Calculated properties

| Formula | Space group | Case | Theory | Remark | Result |
|---|---|---|---|---|---|
| NbV₅C₂N₄ | Amm2 | - | MACE-MPA-0 (machine-learned potential) | - | lowest optical phonon at the zone centre (negative if imaginary) -63.78 cm⁻¹ |
| D019 Co₃W | P6₃/mmc | - | EAM (force field) | - | lowest optical phonon at the zone centre (negative if imaginary) -90.01 cm⁻¹ |
| Co₄Mo | I4/m | - | PBEsol | - | lowest optical phonon at the zone centre (negative if imaginary) 186.2 cm⁻¹ |
| Al₂ZnNiBa | I4mm | - | HISS | - | lowest optical phonon at the zone centre (negative if imaginary) 90.24 cm⁻¹ |
| Al2ZrO5 | Cmcm | - | r²SCAN+D3(BJ) | - | lowest optical phonon at the zone centre (negative if imaginary) 14.73 cm⁻¹; mean electronic relative permittivity 3.441; long-wavelength refractive index (mean over directions) 1.855 |
| In4As3Sb | R3m | -1.5% biaxial strain in the (0001) plane, other dimensions held | r2SCAN | - | lowest optical phonon at the zone centre (negative if imaginary) 30.18 cm⁻¹ |
| PbSn₃Cs₄Sb₄ | P3m1 | -2.4% biaxial strain in the (10-10) plane | SevenNet-0 (machine-learned potential) | - | lowest optical phonon at the zone centre (negative if imaginary) 21.44 cm⁻¹ |
| Al5P3AsSb | R3m | - | PBEsol | doubtful: differences from other cells or methods may come from unequal k-meshes, smearings or other settings | lowest optical phonon at the zone centre (negative if imaginary) 44.95 cm⁻¹ |
| Cu₅Nb | F-43m | at 6 GPa | r2SCAN | - | lowest optical phonon at the zone centre (negative if imaginary) 90.59 cm⁻¹ |
| PdFrH | Cmcm | - | HSE06 | - | lowest optical phonon at the zone centre (negative if imaginary) 24.05 cm⁻¹ |
| BNbO₄ | I-4 | on the lattice of BVO4 | HSE06 | - | lowest optical phonon at the zone centre (negative if imaginary) 99.53 cm⁻¹ |
| Ga₂ZnZr | P4/mmm | - | vdW-DF2 | - | lowest optical phonon at the zone centre (negative if imaginary) 105.8 cm⁻¹ |
| NbRb₂F₄ | I4/mmm | on the lattice of Cs2NbF4 | PET-MAD-S 1.6 (machine-learned potential) | - | lowest optical phonon at the zone centre (negative if imaginary) -51.10 cm⁻¹ |
| Mg4Hg3S6Se | R3m | at 1 GPa | r2SCAN | - | lowest optical phonon at the zone centre (negative if imaginary) 13.26 cm⁻¹ |
| HfAl₂SrO₆ | R3 | - | HSE06 | - | lowest optical phonon at the zone centre (negative if imaginary) 149.9 cm⁻¹ |
| TeBr₃ | Cm | - | HSE06+D3 | - | lowest optical phonon at the zone centre (negative if imaginary) 21.60 cm⁻¹ |
| Mg₂Na₂Si₂O₇ | P-31m | - | PBEsol | doubtful: two programs disagree under PBEsol | lowest optical phonon at the zone centre (negative if imaginary) -30.72 cm⁻¹ |
| anosovite-type Ta₃N₅ | - | - | PBEsol | - | lowest optical phonon at the zone centre (negative if imaginary) 84.33 cm⁻¹; mean lattice thermal conductivity at 300 K 13.27 W/(m K); mean lattice thermal conductivity at 300 K with a single isotope of each element 13.27 W/(m K) |
| SnMgSe2 | P63mc | - | r²SCAN+rVV10 | - | lowest optical phonon at the zone centre (negative if imaginary) 22.39 cm⁻¹ |
| ZnBeS₂ | P-4m2 | - | optB88-vdW | - | lowest optical phonon at the zone centre (negative if imaginary) 143.5 cm⁻¹ |
| Ga₂CuPd | Fm-3m | - | r2SCAN | - | lowest optical phonon at the zone centre (negative if imaginary) 107.0 cm⁻¹ |
| RhYC₂ | Amm2 | +2% uniaxial strain along [010] | HSE06 | - | lowest optical phonon at the zone centre (negative if imaginary) 148.4 cm⁻¹ |
| ordered Mg₀.₂₅Cd₀.₇₅Se₀.₂₅Te₀.₇₅ | P3m1 | +0.75% uniaxial strain along [11-20] | r2SCAN | - | lowest optical phonon at the zone centre (negative if imaginary) 24.82 cm⁻¹ |
| InSc₂LuN₄ | Pmmm | - | PBEsol | - | lowest optical phonon at the zone centre (negative if imaginary) 110.8 cm⁻¹; mean lattice thermal conductivity at 300 K 11.46 W/(m K); mean lattice thermal conductivity at 300 K with a single isotope of each element 11.47 W/(m K) |